Compound & System & Method & Remark & Result \\
\hline
clean (0001) surface of ruthenium & H2 adsorbed on a full inhibitor layer of butanoic acid (bound by nPrCOOH → C4H7O2* + ½ H2; 6.3 per nm²), supercell area of 1.57 nm² & r²SCAN+rVV10 & - & Δμ$_z$ of the cell on adsorption, with z along the outward normal and positive meaning positive end outward 0.02 e Å; adsorbate-induced work function shift -0.03 eV; ZPE correction to E$_{ads}$ 0.16 eV; harmonic adsorption entropy at 250 °C and 1 bar -123 J/(mol K) \\
amorphous Si$_3$N$_4$ with 4.3 NH$_2$ and 4.3 NH per 100 Å² of surface & H2O adsorbed on a full inhibitor layer of butyltrihydroxysilane (bound by Si(nBu)(OH)3 + NH2* → SiC4H11O3* + NH3; 3.4 per nm²), supercell area of 1.16 nm² & r²SCAN+rVV10 & one patch of a glass that a learned potential made; the slab has a lower form & Δμ$_z$ of the cell on adsorption, with z along the outward normal and positive meaning positive end outward -0.10 e Å; ZPE correction to E$_{ads}$ 0.11 eV; harmonic adsorption entropy at 250 °C and 1 bar -153 J/(mol K) \\
amorphous Al2O3 with 7.2 OH per nm², carrying the product of O-H* + MoCp2H2 → O-MoH2(C5H5)* + CpH & H2 adsorbed, supercell area of 1.11 nm² & r²SCAN+rVV10 & one patch of a glass that a learned potential made; the slab has a lower form & Δμ$_z$ of the cell on adsorption, with z along the outward normal and positive meaning positive end outward -0.03 e Å; ZPE correction to E$_{ads}$ 0.06 eV; harmonic adsorption entropy at 250 °C and 1 bar -73 J/(mol K) \\
aminated monoclinic HfO2(001), with 3.8 bridging NH2 and 3.8 bridging OH per nm² & Mo(CO)6 adsorbed, 1.06 nm² cell & r²SCAN+rVV10 & the slab has a lower form & Δμ$_z$ of the cell on adsorption, with z along the outward normal and positive meaning positive end outward 0.08 e Å; ZPE correction to E$_{ads}$ 0.02 eV; harmonic adsorption entropy at 250 °C and 1 bar -172 J/(mol K) \\